First-principles data

Compound  Space group  Case  Theory  Remark  Result
glassy InGaZnO4  -  Ga atom (bonded to 4 O; 3.39 Å from the defect) at interstitial H (charge -1; as a hydroxyl; nearest metals Ga at 2.6 Å, Zn at 2.6 Å, Zn at 2.7 Å, In at 3.0 Å and Ga at 3.2 Å)  LAK on r²SCAN geometries  such values missed their lab check; a learned potential made the glass; it may ionize in a larger cell; metals trap two of the electrons, and in HSE06 such forms are almost never as stable as charge +1; includes a lasting rearrangement of the glass  ⁷¹Ga NMR quadrupolar coupling parameter C_Q 13.4 MHz
(101) surface of α-cristobalite SiO2 with 4.9 NH2 groups per nm²  -  band of the N-H stretch of NH bonded to Hf and Si (one mode per cell) at the reacting site after the step N-H* + Hf(NEtMe)4 → N-Hf(NEtMe)3* + HNEtMe, 1.6 nm² surface cell  r²SCAN+rVV10  one of several forms of this termination; the product may have lower forms  mean length of the bonds involved in the stretch 1.019 Å; Cartesian interatomic force constant along the bond 39.8 eV/Å²
Sn at the Σ13 symmetric tilt grain boundary of bcc Mo with boundary plane (431) and tilt axis [-111]  -  substitutional at the most open Mo site, one solute per 1.01 nm²  r2SCAN  this method missed its lab check  impurity segregation energy with respect to the substitutional position in bulk Mo (negative = attractive) -0.74 eV
amorphous Ta2O5 with 4.7 OH/nm²  -  MoO2Cl2 adsorbed on a full inhibitor layer of ethanol (bound by EtOH + OH* → C2H5O* + H2O; 4.7 per nm²), surface cell area 1.27 nm²  transition-state theory on r²SCAN+rVV10  not checked against measurements; one patch of a glass that a learned potential made; the slab has a lower form; with estimated vibrations  Arrhenius parameter Ea of molecular desorption at 400 °C 0.87 eV; log10 of the pre-exponential factor for molecular desorption in s⁻¹ at 400 °C 18.8; decadic logarithm of the molecular desorption rate constant in s⁻¹ at 250 °C 10.4; decadic logarithm of the molecular desorption rate constant in s⁻¹ at 400 °C 12.3
amorphous Al2O3 with 7.2 OH/nm²  -  reaction SiMe(NMe2)3 → SiMe(NMe2)2* + NMe2* (SiMe(NMe2)3 = tris(dimethylamino)(methyl)silane), surface cell area 1.11 nm²  r²SCAN+rVV10  one patch of a glass that a learned potential made; the slab has a lower form  dTS(Si–O) of the bond formed in the reaction 1.76 Å; dTS(N–Al) of the bond formed in the reaction 2.00 Å; Si–N separation at the saddle point for the bond that breaks 2.52 Å; minimum possible magnitude of the transition state's imaginary frequency 85 cm^-1
Si(100)-(2×1), with one NH2 and one H on each dimer, and every NH2 on the same side of the row  -  etch step (*Si)2(*SiH)Si(NH2) + HF(g) + H2O(g) → (*Si)2(*SiH)SiF + H2O(g) + NH3(g) (HF replacing NH2, with H2O as the proton's relay), 1.18 nm² cell  r²SCAN+rVV10  -  ΔZPE‡ (relative to the adsorbed state) -0.10 eV; vibrational zero-point correction to the saddle-point energy relative to the infinitely separated reactants 0.09 eV; zero-point energy correction to the co-adsorption energy of the two reactant molecules 0.19 eV; ZPE correction to the reaction energy (separated reactants → separated products) 0.04 eV
reaction Ru(chd)(CO)3* → Ru(cyclo[CH2CHCHCHCHCH])(CO)3* + H* on Ru(0001) precovered with 1.3 chd per nm²  -  1.59 nm² cell, chd: 1,3-cyclohexadiene  rev-vdW-DF2  this method missed its lab check on clean surfaces' barriers; the search may have missed a lower arrangement of the layer  intrinsic activation energy of the surface step, from the adsorbed reactant 0.59 eV; transition-state energy relative to the gas-phase reactant -3.10 eV; coverage-induced shift of the transition-state energy from its clean-surface value, both relative to the gas phase 0.09 eV
m-HfO2  -  Ir dopant on a Hf site, net magnetization 1 μB (q = -4), 0 μB (q = -5), metastable geometry for q = -4  HSE06  it has rearranged away from the named sites; one charge is never the lowest (negative U)  ΔQ (-4/-5) 3.72 amu^½ Å; max. atomic displacement, -4/-5 0.17 Å
gaseous PbCl3  -  name: lead trichloride  ωB97M-V without VV10//ωB97X-D3(BJ)  -  μ_tot 2.53 D
SiHF3(a) → SiHF2(a) + F(a) on the Si-terminated (10-12) face of TaSi2  -  -  r²SCAN+rVV10//rev-vdW-DF2  the same calculation in rev-vdW-DF2 missed its lab check; a lower path, on which other bonds change too, may exist  intrinsic activation energy of the surface step, from the adsorbed reactant 0.83 eV; transition-state energy relative to the gas-phase reactant 0.57 eV
bare W(110)  -  ZrCl4 adsorbed on a full inhibitor layer of (dimethylamino)trimethylsilane (bound by SiMe3(NMe2) → SiC5H14N* + ½ H2; 2.0 per nm²), 1.48 nm² cell, gas at 10 Pa  transition-state theory on r²SCAN+rVV10  not checked against measurements; the inhibitors move aside, over an unknown barrier; with estimated vibrations  log10(equilibrium coverage) of the molecularly adsorbed species at 250 °C, as a fraction of sites and with reactions neglected 0.0
the gas-phase ion-pair formation e⁻ + RhF2Cl → RhFCl⁺ + F⁻ + e⁻  -  -  CCSD(T)//ωB97X-D3(BJ)  not checked against measurements; a ground state's spin is unsure  thermochemical threshold Eth(0 K) 10.10 eV
amorphous Al3O3N  -  reaction Al-O + H2O → Al-OH + H-O of one molecule with one Al-O bond, at one 1.85 Å bond picked for a low transition state, with the attacked Al bonded to 4 O and 1 N, and the leaving O to 3 Al at angles of 132° and 139° to the bond, with the molecule beside it, before it reacts  r²SCAN+rVV10  a learned potential made the glass; other bonds change too  Bader charge on Al at the site of attack 2.49 e; Bader charge of the leaving oxygen -1.65 e; partial charge (Bader) on the molecule's O -1.36 e; Bader effective charge of the H atom that undergoes transfer 0.66 e
an isolated pair of neutral B and Ge atoms  -  lowest electronic state found, relative to the separate atoms  scalar-relativistic Hartree-Fock  not checked against measurements  interatomic potential at 0.35 Å 929.8 eV; interatomic potential at 0.4 Å 676.1 eV; interatomic potential at 0.45 Å 491.4 eV; interatomic potential at 0.5 Å 357.9 eV; interatomic potential at 0.6 Å 197.6 eV; interatomic potential at 0.7 Å 116.6 eV
an isolated pair of neutral F and Nb atoms  -  lowest electronic state found  scalar-relativistic r²SCAN  -  energy separation of the two lowest-lying electronic configurations found at an internuclear distance of 0.7 Å 0.08 eV; energy separation of the two lowest-lying electronic configurations found at an internuclear distance of 0.8 Å 0.80 eV; energy separation of the two lowest-lying electronic configurations found at an internuclear distance of 0.9 Å 0.78 eV; energy separation of the two lowest-lying electronic configurations found at an internuclear distance of 1 Å 0.22 eV; energy separation of the two lowest-lying electronic configurations found at an internuclear distance of 1.1 Å 0.29 eV; energy separation of the two lowest-lying electronic configurations found at an internuclear distance of 1.2 Å 0.58 eV
4H-polytype SiC, (0001) surface with bilayer steps, remaining dangling bonds terminated by H  -  reaction SiCl4(g) → SiCl3* + Cl* (dissociative adsorption; SiCl3 goes to the C atom and Cl to the Si atom) at an atom of a step's edge and the lower terrace's nearest (bare C and bare Si), 2.62 nm² supercell  rev-vdW-DF2//r²SCAN+rVV10  r2SCAN+rVV10 missed its lab check on barriers  Ea (relative to the adsorbed state) 0.01 eV; ETS − E(separated reactants) -0.34 eV; reverse reaction barrier 1.97 eV; overall barrier height, largest energy difference between any state and a later, higher one 0.01 eV
Nb  Im-3m  jump of one solute W atom into a neighboring Nb vacancy, 2.86 Å jump with fractional vector 0.5, 0.5, 0.5  r2SCAN  not checked against measurements  forward hop barrier 1.16 eV
gas-phase reaction Ti(NHtBu)(OMe)3 → Ti(OMe)3 + NHtBu  -  -  PBE0-D3(BJ)  not checked against measurements  ΔH_diss(298 K) of the bond 309.2 kJ/mol; reaction entropy change at 298 K, 1 bar 225 J/(mol K)
La-doped wurtzite Al0.67Sc0.33N with La on 4.17% of cation sites  -  no applied stress, one quasirandom Al30Sc16La2N48 supercell, lowest-energy route found for polarity inversion of 48 f.u., path unconstrained  r²SCAN+rVV10  -  volume per cation at the transition state 24.03 Å^3; lattice parameter ratio c/a of the transition-state structure 1.537; theoretical bandgap energy (at the transition state) 3.01 eV
a-Si3N4 with 4.3 NH2/nm² and 4.3 NH/nm²  -  (cyclopentadienyl)tris(dimethylamido)hafnium adsorbed on a full inhibitor layer of 1,2,4-triazole (bound by triazole + NH2* → C2H2N3* + NH3; 3.4 per nm²), less one molecule per cell,, surface cell area 1.16 nm²  transition-state theory on rev-vdW-DF2//r²SCAN+rVV10  not checked against measurements; one patch of a glass that a learned potential made; the slab has a lower form; with estimated vibrations  Arrhenius parameter Ea of molecular desorption at 250 °C 0.95 eV; decadic logarithm of the molecular desorption rate constant in s⁻¹ at 150 °C 7.7; decadic logarithm of the molecular desorption rate constant in s⁻¹ at 250 °C 9.9; decadic logarithm of the molecular desorption rate constant in s⁻¹ at 350 °C 11.4